We ran HSE06 on CsLu(CO3)2 (space group I-4m2) and found that its theoretical bandgap is 6.89 eV. We ran r²SCAN+rVV10 on HfTiNCl2 (space group P3m1) and found that its theoretical bandgap is 0.00 eV.